Simulation summary

TiIrCoSi (F-43m, No. 216), germanium substitutional on silicon (Ge(Si)), 1 in 8 by PBEsol+DMFT (remark: not the ground state) -> largest lasting moment of a d shell in the paramagnet 1.357 μB, largest instantaneous moment of a d shell 1.693 μB
Ru2CoCuAl2 (110) surface (P4/mmm, No. 123), 6.1 Å film by PBEsol+DMFT -> largest lasting moment of a d shell in the paramagnet 0.454 μB, largest instantaneous moment of a d shell 1.535 μB, mass enhancement of the quasiparticles 1.537
CaNi4Si6 (I-42m, No. 121) by PBEsol+DMFT -> largest lasting moment of a d shell in the paramagnet 0.025 μB, largest instantaneous moment of a d shell 0.958 μB, mass enhancement of the quasiparticles 1.067
B2 IrAl (Pm-3m), Mo substituting for Ir, 12.5% Mo by PBEsol+DMFT -> largest lasting moment of a d shell in the paramagnet 0.539 μB, largest instantaneous moment of a d shell 1.806 μB
CoNiInSb (Pmma, No. 51), neutral indium vacancy (V(In)), 32-atom cell by PBEsol+DMFT -> largest lasting moment of a d shell in the paramagnet 0.792 μB, largest instantaneous moment of a d shell 1.548 μB
Ti3MoAl2 (P-3m1, No. 164) by PBEsol+DMFT -> largest lasting moment of a d shell in the paramagnet 0.120 μB, largest instantaneous moment of a d shell 1.681 μB, mass enhancement of the quasiparticles 1.177
Ru4RhNi3 (Imm2, No. 44) by PBEsol+DMFT -> largest lasting moment of a d shell in the paramagnet 0.176 μB, largest instantaneous moment of a d shell 1.587 μB, mass enhancement of the quasiparticles 1.373
Ti6NO2 (P-31m, No. 162) by PBEsol+DMFT -> largest lasting moment of a d shell in the paramagnet 0.129 μB, largest instantaneous moment of a d shell 1.581 μB, mass enhancement of the quasiparticles 1.218
TiRhCo4 (F-43m, No. 216), magnesium substitutional on titanium (Mg(Ti)), 1 in 4 by PBEsol+DMFT -> largest lasting moment of a d shell in the paramagnet 0.733 μB, largest instantaneous moment of a d shell 1.607 μB
Ba2FeNbO6 (P4/mmm, No. 123) by PBEsol+DMFT (remark: not the ground state) -> largest lasting moment of a d shell in the paramagnet 4.541 μB, largest instantaneous moment of a d shell 4.591 μB
NiSbAs (010) surface (Pmn21, No. 31), 9.8 Å film by PBEsol+DMFT -> largest lasting moment of a d shell in the paramagnet 0.057 μB, largest instantaneous moment of a d shell 0.999 μB, mass enhancement of the quasiparticles 1.114
CaCu6O8 (Fm-3m, No. 225), neutral copper vacancy (V(Cu)), 30-atom cell by PBEsol+DMFT -> largest lasting moment of a d shell in the paramagnet 0.606 μB, largest instantaneous moment of a d shell 0.889 μB
NbS2 (R-3m, No. 166) by PBEsol+DMFT -> largest lasting moment of a d shell in the paramagnet 0.148 μB, largest instantaneous moment of a d shell 1.676 μB, mass enhancement of the quasiparticles 1.113
B2 NiMn (Pm-3m, No. 221), indium substitutional on nickel (In(Ni)), 1 in 16 by PBEsol+DMFT -> largest lasting moment of a d shell in the paramagnet 3.668 μB, largest instantaneous moment of a d shell 3.796 μB
ScTa2Ru (Immm, No. 71) by PBEsol+DMFT -> largest lasting moment of a d shell in the paramagnet 0.059 μB, largest instantaneous moment of a d shell 1.471 μB, mass enhancement of the quasiparticles 1.019
Fe3CoPtNi (Amm2, No. 38) by PBEsol+DMFT -> largest lasting moment of a d shell in the paramagnet 2.189 μB, largest instantaneous moment of a d shell 2.568 μB
FePt2Ni (P4/mmm, No. 123) by PBEsol+DMFT -> largest lasting moment of a d shell in the paramagnet 2.761 μB, largest instantaneous moment of a d shell 2.938 μB
La3TiAl2O9 (Cmmm), neutral O vacancy (site 2 of 4), 30-atom cell by PBEsol+DMFT -> largest lasting moment of a d shell in the paramagnet 0.886 μB, largest instantaneous moment of a d shell 1.409 μB
Fe5Co3Pt8 (Pm, No. 6) by PBEsol+DMFT -> largest lasting moment of a d shell in the paramagnet 2.654 μB, largest instantaneous moment of a d shell 2.864 μB
RuWO5 (100) surface (Pmma, No. 51), 3.8 Å film by PBEsol+DMFT -> largest lasting moment of a d shell in the paramagnet 0.460 μB, largest instantaneous moment of a d shell 1.627 μB, mass enhancement of the quasiparticles 1.373
Pb2HfNbO6 (Fm-3m) by PBEsol+DMFT -> largest lasting moment of a d shell in the paramagnet 0.349 μB, largest instantaneous moment of a d shell 1.458 μB, mass enhancement of the quasiparticles 1.282
Hf2Co6B, (111) film, about 9 Å thick (on the ordered crystal's own axes), with Fe for the outermost Co by PBEsol+DMFT -> largest lasting moment of a d shell in the paramagnet 1.506 μB, largest instantaneous moment of a d shell 2.175 μB, mass enhancement of the quasiparticles 2.626
K2BaMnV2O8 (P-3m1) by PBEsol+DMFT -> largest lasting moment of a d shell in the paramagnet 4.799 μB, largest instantaneous moment of a d shell 4.821 μB
BaNiZnAs2 (100) surface (I-4m2, No. 119), 4.1 Å film by PBEsol+DMFT -> largest lasting moment of a d shell in the paramagnet 0.126 μB, largest instantaneous moment of a d shell 0.963 μB, mass enhancement of the quasiparticles 1.238